First-principles data

| crystal | symmetry | functional | remark | formation energy referenced to the Pmm2 phases of CdMg3SeTe3 and CdMg3SeS3 [meV per atom] |
|---|---|---|---|---|
| CdMg3SeTeS2 | Pmm2 | PBE | doubtful: it includes the strain energy of another functional's geometry | 35.48 |